Calculated properties

the reaction IrCl(CO)3* → IrCl(CO)2* + CO* on Ir(111) precovered with 7.8 Si per nm², 1.03 nm² cell
functional: rev-vdW-DF2
remark: this method missed its lab check on clean surfaces' barriers; a bond is so stretched that an adsorbate may be little more than its pieces; it may split as it lands; the barrier may be far too high, as the path may not begin at the reactant's lowest pose; only an estimate, as no saddle converged
transition-state energy relative to the adsorbed reactant: 0.63 eV

Ti(CH2)Cl3* dissociating to TiCl3* + CH2* on Si/Ti-terminated C54 TiSi2(131) in the a < b < c axis convention
functional: rev-vdW-DF2
remark: this method missed its lab check
transition-state energy relative to the adsorbed reactant: 0.56 eV

reaction (Cp)* → CHCHCHCHCH* on Si-terminated Mo5Si3(110)
functional: rev-vdW-DF2
remark: this method missed its lab check
transition-state energy relative to the adsorbed reactant: 0.64 eV

reaction Ni(tmeda)Cl2* → Ni(CH3N(CH2)CH2CH2N(CH3)CH3)Cl2* + H* on Al/Ni-terminated NiAl(110) precovered with 5.5 C2H5 per nm², 1.64 nm² cell, tmeda: tetramethylethylenediamine
functional: RPBE//rev-vdW-DF2
remark: the layer has a lower arrangement that the search missed; the search may have missed a lower arrangement of the layer; the barrier may be too low, as DFT didn't follow the whole path; may be bound too weakly, as this method favours another spin; the reactant is unbound in this method, so this means little
transition-state energy relative to the adsorbed reactant: 1.85 eV

Co(CH3N(CH3)CH2CHN(CH3)CH3)Cl2* → CoCl2* + CH3N(CH3)CH2CHN(CH3)CH3* on Co(0001)
functional: rev-vdW-DF2
remark: this method missed its lab check
transition-state energy relative to the adsorbed reactant: 0.10 eV

SiH3CH3* dissociation to CH3* and SiH3* on the Si-terminated NbSi2(10-12) surface at a precoverage of 16.3 F nm⁻², 1.53 nm² cell
functional: r2SCAN+rVV10//rev-vdW-DF2
remark: the same calculation in rev-vdW-DF2 missed its lab check on clean surfaces' barriers; the surface itself rearranges; it may split as it lands; the layer has a lower arrangement that the search missed; the layer rearranges into a higher form than its reference, and a lower one may exist; may include a further rebuilding of the surface; a lower path, on which other bonds change too, may exist
transition-state energy relative to the adsorbed reactant: 4.99 eV

RhCl3(ads) → RhCl2(ads) + Cl(ads) on Rh(111) at a Si precoverage of 9.9 nm⁻², 1.01 nm² cell
functional: r2SCAN+rVV10//rev-vdW-DF2
remark: the same calculation in rev-vdW-DF2 missed its lab check on clean surfaces' barriers; a bond is so stretched that an adsorbate may be little more than its pieces; it may split as it lands; the slab's lower magnetic state isn't used
transition-state energy relative to the adsorbed reactant: 0.28 eV

elementary step SiBrCl* → SiBr* + Cl* on the Si-terminated ZrSi2(021) surface, axes c < a < b
functional: optB88-vdW//rev-vdW-DF2
remark: the same calculation in rev-vdW-DF2 missed its lab check; the saddle is mainly another motion than the bond's breaking
transition-state energy relative to the adsorbed reactant: 0.26 eV

reaction Si2H6* → SiH3SiH2* + H* on Si-terminated PtSi(011) (axes b < a < c) precovered with 4.4 PF3 per nm², 1.58 nm² cell
functional: RPBE//rev-vdW-DF2
remark: the layer rearranges into a lower form than its reference; the layer has a lower arrangement that the search missed; the barrier may be too high, as the path starts above the reactants' lowest state; counts from the reactant's rearranged layer; the top may be too high, as its layer is in a higher form than the reactant's; the search may have missed a lower arrangement of the layer; the reactant is unbound in this method, so this means little
transition-state energy relative to the adsorbed reactant: 2.19 eV

reaction Mo(C6H6)* → Mo(cyclo[CCHCHCHCHCH])* + H* on Si-terminated Mo3Si(110) precovered with 17.7 Si per nm², 1.35 nm² cell
functional: optB88-vdW//rev-vdW-DF2
remark: the same calculation in rev-vdW-DF2 missed its lab check on clean surfaces' barriers; the barrier may be far too high, as the path may not begin at the reactant's lowest pose; the surface itself rearranges; the search may have missed a lower arrangement of the layer; the barrier may be too low, as DFT didn't follow the whole path
transition-state energy relative to the adsorbed reactant: 1.66 eV

HfH(NH2)F* → Hf(NH2)F* + H* on Hf/N-terminated HfN(100)
functional: optB88-vdW//rev-vdW-DF2
remark: the same calculation in rev-vdW-DF2 missed its lab check
transition-state energy relative to the adsorbed reactant: 0.65 eV

CH3CH2CH2CH2* → CH3CH2CH2CH* + H* on Al/Ru-terminated RuAl(110)
functional: r2SCAN+rVV10//rev-vdW-DF2
remark: the same calculation in rev-vdW-DF2 missed its lab check; the slab's lower magnetic state isn't used
transition-state energy relative to the adsorbed reactant: 0.22 eV